Computed values

Task: estimate the r2SCAN ΔSCF on r2SCAN+rVV10 geometries result for a surface O atom (bonded to H and 2 Zn; accepting an H bond from O; 0.1 Å above the adsorbate-free surface's top heavy atom; one of 2 alike) beside intact adsorbed HfCp(NMe2)3 on hydroxylated wurtzite ZnO(0001) surface with 5.6 OH per nm² in bridge sites (0.92 nm⁻² coverage) (remark: its lab check passed, but had no case like this; the slab has an unscreened polarization field; partly dissociated, with a bond stretched by over 18%; a bond of the surface opens; less sure, as electrons probably drifted into a level that the hole pulls down).
Answer: ΔBE_final(O 1s) vs. substrate peak 0.97 eV

Q: What does PBEsol ΔSCF on HSE06 geometries give for an O atom (bonded to 3 Al at 1.80 to 1.98 Å; 4.7 Å from the defect's centre; 1.2 Å into the amorphous Al2O3 from the interface) at an O vacancy (charge +2; 2.0 Å into the amorphous Al2O3 from the interface) in a stack of amorphous InGaZnO₄ capped with amorphous Al₂O₃ (remark: atoms' shifts narrowly missed their lab check; one small model of the interface; includes a wider rearrangement of the stack)?
A: The final-state contribution to the O 1s core-level shift relative to the mean line inside defect-free amorphous Al₂O₃ is -0.19 eV.

Q: What does PBEsol ΔSCF on HSE06 geometries give for an O atom (bonded to 2 Hf at 1.97 to 2.31 Å and 1 Zr at 2.16 Å; 3.5 Å from the defect's centre; 2.3 Å into the amorphous Hf0.5Zr0.5O2 from the SiO2/Hf0.5Zr0.5O2 interface nearest the channel's lower face) at interstitial H (charge -1; 4.4 Å into the amorphous Hf0.5Zr0.5O2 from the SiO2/Hf0.5Zr0.5O2 interface nearest the channel's lower face) in a stack of Hf₀.₅Zr₀.₅O₂ on Si(001) with an interfacial SiO₂ layer (remark: atoms' shifts narrowly missed their lab check; one small model of the interface; includes a wider rearrangement of the stack; without the defect, a final state kept from drawing electrons into an empty level)?
A: The final-state (screening) contribution to the O 1s binding energy shift relative to the same atom in the defect-free structure is 0.01 eV.